Compound & Space group & System & Method & Remark & Result & experiment \\
\hline
AcBa2N2Cl & Cm & - & r²SCAN+rVV10 & without LO-TO splitting & highest zone-center phonon frequency 446 cm⁻¹ & - \\
Ta3CN & P63mc & - & r2SCAN meta-GGA & - & volume 12.4 Å³ per atom & - \\
Al2Th2B9 & I4/mmm & - & r2SCAN meta-GGA & - & share of sunlight that a flat surface absorbs 42 %; plasmonic quality −ε1/ε2 at 555 nm 0.00; reflectance at 555 nm 44 %; transmittance of daylight through a film 10 nm thick 38 %; contrast of the reflectance between polarisations at 555 nm 9 points; ratio of the second-greatest to the greatest of the three principal plasma energies 1 & - \\
Ca2Cu & I4/mmm & - & r2SCAN meta-GGA & - & resistivity at 300 K of a square wire 8 nm wide in r2SCAN 23.0 μΩ cm & - \\
RbSbO3 & Pm-3m & - & HSE06 hybrid DFT & - & formation energy -1.38 eV per atom & - \\
sodium tetrachloroberyllate & Pmn21 & - & r2SCAN meta-GGA & - & formation energy -1.87 eV per atom & Na2BeCl4 (phase not stated): formation enthalpy = -1324.2 kJ/mol, or -1.9606 eV/atom (298 K) \\
Ga2SrIBr5 & P212121 & - & r²SCAN+rVV10 & - & net magnetic moment 0.00 μB per atom & - \\
lithium orthothiophosphate & R3m & - & r2SCAN meta-GGA & - & formation energy -1.01 eV per atom & - \\
copper(I) tetrabromoaluminate & P-42c & - & r²SCAN+rVV10 & - & hole mass in the heaviest direction 6.50 mₑ; holes' distance to the next band at their edge 0.12 eV; electrons' least distance to the next band, among the states near their edge 1.15 eV; holes' least distance to the next band, among the states near their edge 0.02 eV & - \\
Ir5Mg2B2As & P4/mbm & - & r²SCAN, from the Fermi surface & - & mean plasma frequency 4.15 eV & - \\
hafnium phosphide & Fm-3m & - & linear response in PBEsol & - & electron-phonon coupling λ 0.67 & - \\
TlGeBr2Cl & Cm & - & r²SCAN+rVV10 & - & formation energy -0.82 eV per atom & - \\
RbCl5 & Fmm2 & - & r2SCAN meta-GGA & - & formation energy -0.82 eV per atom & - \\
BeMnTi2 & Fm-3m & - & r2SCAN meta-GGA & - & plasma energy in r2SCAN 3.32 eV; resistivity at 300 K of a square wire 8 nm wide in r2SCAN 48.5 μΩ cm; phonon-limited resistivity at 77 K by Ziman's formula in r2SCAN 2.56 μΩ cm; rise of the phonon-limited resistivity with temperature at 300 K in r2SCAN 0.41 % per K; Drude lifetime of the electrons at 300 K 16.1 fs; ratio of the highest to the lowest resistivity by direction in r2SCAN 1 & - \\
ZnBe2I4Cl2 & Ibam & - & r²SCAN+rVV10 & - & net magnetic moment 0.00 μB per atom & - \\
RuCaSi & P4/nmm & - & r²SCAN+rVV10 & - & volume 19.8 Å³ per atom & - \\
CoNi2RbO6 & P-31m & temperature: 300 & Boltzmann equation in PET-MAD, on a structure that the potential relaxed and DFT didn't & - & share of the lattice thermal conductivity that is tunnelling between modes at 300 K by the Boltzmann equation in a learned potential 3 %; share of the heat-carrying phonons' scattering that is by four-phonon collisions at 300 K by the Boltzmann equation in a learned potential 5 %; free path beyond which half of the heat is carried at 300 K by the Boltzmann equation in a learned potential 50.2 nm & - \\
calcium phosphide & Pnma & - & r2SCAN meta-GGA & - & volume 25.3 Å³ per atom & - \\
K2AgAsCl6 & Fm-3m & - & r²SCAN+rVV10 & - & volume 26.5 Å³ per atom & - \\
NaAgS & Cmcm & - & a learned potential, at 300 K with vibrations, on a structure that the potential relaxed and DFT didn't & - & volume at 300 K with vibrations by a learned potential 21.17 Å³ per atom & - \\
Be2Li4GeSi & P-6m2 & - & isotropic Eliashberg theory in PBEsol & - & superconducting temperature by isotropic Eliashberg theory 0.0 K & - \\
ReBiRb2O6 & R3m & - & r2SCAN meta-GGA & - & density 5.33 g/cm³; energy above competing phases 148 meV/atom; cohesive energy 4.51 eV/atom & - \\
Cu2Ca2K3 & P-6m2 & - & r2SCAN meta-GGA & - & net magnetic moment 0.00 μB per atom & - \\
Hg2SiTe4 & I-4 & - & HSE06 hybrid DFT & - & calculated band gap 1.26 eV & - \\